According to RPBE on rescaled rev-vdW-DF2 geometries, Pt substituting for one Al atom at a depth of 5.5 Å in Al-terminated γ-TiAl(110) (indices given with respect to the four-atom unit cell) (remark: the same calculation in rev-vdW-DF2 missed its lab check on pure metals) has a substitution energy (Pt taken from solid Pt, Al returned to solid Al) of -1.16 eV. According to harmonic transition-state theory on rev-vdW-DF2, CH<sub>3</sub>N(C)CH<sub>2</sub>CH* → CH<sub>3</sub>N(C)CH<sub>2</sub>C* + H* on Al/Co-terminated CoAl(110) (remark: this method missed its lab check on barriers; the program warned about an electronic state) has a log10 of the forward rate constant in s⁻¹ (200 °C) of 12.8, a log10 of the forward rate constant in s⁻¹ (300 °C) of 12.9, a log10 of the forward rate constant in s⁻¹ (400 °C) of 12.9 and a log10 of the backward rate constant in s⁻¹ (300 °C, per site at unit coverages) of 6.5. According to RPA@PBEsol//r2SCAN+rVV10, RuCp2 adsorbed on α-cristobalite SiO2(101) with 4.9 Si-CH3 per nm² (not dissociated, surface concentration 0.61E14 cm-2) (remark: not checked against measurements) has an adsorption energy (negative if bound) of -0.39 eV. According to LAK on r2SCAN geometries, an In atom (bonded to 6 O; 3.47 Å from the defect) at interstitial H (charge -1; as a hydroxyl; nearest metals In at 2.6 Å, In at 2.8 Å, Zn at 2.8 Å, In at 2.9 Å and Zn at 3.0 Å) in a-In–Ga–Zn–O with cation ratio In:Ga:Zn = 4:2:3 (remark: such values missed their lab check, which had only other elements; a learned potential made the glass; it may ionize in a larger cell; metals trap two of the electrons, and in HSE06 such forms are almost never as stable as charge +1) has a quadrupole coupling C_Q of ¹¹⁵In of -198 MHz. According to harmonic transition-state theory on optB88-vdW//rev-vdW-DF2, the surface reaction H<sub>2</sub>O(ads) → OH(ads) + H(ads) on Al/Ni-terminated NiAl(110) initially covered with 10.7 O adatoms per nm² (0.94 nm² surface supercell) (remark: the same calculation in rev-vdW-DF2 missed its lab check on clean surfaces' barriers; the barrier may be too high, as the path starts above the reactants' lowest state; the surface itself rearranges; any barrier to entering the layer is left out) has a log10 of the reaction probability per collision from the gas (300 °C, if the layer doesn't block it) of -1.3. According to DD-RSH-CAM, a Ca-for-C substitution (Ca<sub>C</sub>) in 4H-carborundum (P6<sub>3</sub>mc) (at the 2b Wyckoff position with 4 Si nearest neighbours, average distance 1.88 Å) (remark: a charge may not be stable) has a transition level above valence band (+2/+1) of 1.78 eV, a transition level below conduction band (+2/+1) of 1.56 eV, a transition level above valence band (+1/0) of 2.00 eV, a transition level below conduction band (+1/0) of 1.34 eV, a transition level above valence band (-1/-2) of 3.12 eV and a transition level below conduction band (-1/-2) of 0.22 eV. According to ωB97M-V//ωB97X-D3(BJ), gaseous SOF⁻ (anion of: fluorooxosulfur) has a ground-state spin multiplicity of 1. At the B2GP-PLYP-D3(BJ)//ωB97X-D3(BJ) level, the electron-induced fragmentation of gas-phase CBr into Br⁺, a neutral carbon atom and 2 outgoing electrons (remark: not checked against measurements) shows a thermochemical threshold energy at 0 K of 14.95 eV. At the r2SCAN level, ruthenium monoaluminide (Pm-3m) (isotropic in-plane tensile strain, (111) orientation, out-of-plane lattice spacing optimized) (remark: run without spin, though a magnetic state lies lower at the highest stress; past the first instability in r2SCAN) shows a lowest phonon frequency (over a small supercell's wavevectors without the translations, negative if imaginary, at 10% biaxial strain) of -1.66 THz and a lowest phonon frequency (over a small supercell's wavevectors without the translations, negative if imaginary, at 16% biaxial strain) of -3.35 THz. According to r2SCAN, Ge on Si's site next to a vacancy of Si in diamond cubic Si (Fd-3m) (net spin 1 μB at charge -1 and 0 μB at charge -2, in a metastable form at charge -1) (remark: one vibration describes it poorly; one charge would lose its carrier to a band; such values missed their lab check) has a Huang Rhys factor (charge -1, from the geometry of charge -2) of 14, an effective phonon energy (charge -1, along the -1/-2 configuration coordinate) of 14 meV, a Huang Rhys factor (charge -2, from the geometry of charge -1) of 17, an effective phonon energy (charge -2, along the -1/-2 configuration coordinate) of 16 meV and an emission width at 0 K (hole capture at charge -2) of 0.03 eV. At the B2GP-PLYP-D3(BJ)//ωB97X-D3(BJ) level, gaseous MoO(NMe2)⁻ (triplet, anion of: (dimethylamido)oxomolybdenum) (remark: the singlet is spin-contaminated, so the true gap is probably about twice this; spin-contaminated) shows an electronic energy of the singlet relative to the triplet of 0.23 eV. According to B2GP-PLYP-D3(BJ)//ωB97X-D3(BJ), the vapor-phase elimination of atomic Cl from TaCl<sub>4</sub>(NSi<sub>2</sub>H<sub>6</sub>) to give TaCl<sub>3</sub>(NSi<sub>2</sub>H<sub>6</sub>) (remark: not checked against measurements) has a bond dissociation energy at 0 K of 4.00 eV. According to scalar-relativistic r2SCAN, an isolated Br⁰–Au⁰ atom pair (lowest-energy electronic solution found, classical scattering integral over the repulsive part of the pair potential, Au impact on Br at rest, energy as E<sub>lab</sub>) (remark: not checked against measurements) has a nuclear stopping cross section (at 347 eV) of 699 eV Å², a nuclear stopping cross section (at 1040 eV) of 1390 eV Å², a nuclear stopping cross section (at 3465 eV) of 2660 eV Å² and a nuclear stopping cross section (at 10395 eV) of 4390 eV Å². At the ωB97M-V//ωB97X-D3(BJ) level, the gas-phase dissociation LaCl⁺ → La⁺ + Cl (remark: not checked against measurements; an atom's spin-orbit lowering may be too small) shows a dissociation energy at 0 K of 4.99 eV. At the HSE06 on r2SCAN geometries level, an In atom (bonded to 4 O; to 5 O without the defect; 2.51 Å from the defect) at an O vacancy (charge 0; the missing O was bonded to 1 In, 2 Ga and 1 Zn; nearest metals Ga at 1.5 Å, Zn at 1.7 Å, Ga at 2.4 Å, In at 2.5 Å and In at 3.5 Å) in InGaZnO<sub>4</sub> (amorphous, quench rate = 270 K/ps) (remark: such values missed their lab check, which had only other elements; a learned potential made the glass) shows a quadrupole coupling C_Q of ¹¹⁵In of 185 MHz. According to rev-vdW-DF2//r2SCAN+rVV10, the reaction O-H* + SiMe3(NMe2) → O-SiMe3* + HNMe2 (first ligand exchange) on hydroxylated bixbyite Y<sub>2</sub>O<sub>3</sub>(111) with 3.1 bridging OH/nm² (surface cell area 1.94 nm²) (remark: not checked against measurements) has an adsorption energy before reaction (negative if bound) of -0.71 eV, a reaction energy (from the separated reactants to the separated products) of -0.98 eV, a reaction energy (from the separated reactants to the adsorbed products, before desorption) of -1.85 eV and a desorption energy of the gaseous product of 0.87 eV.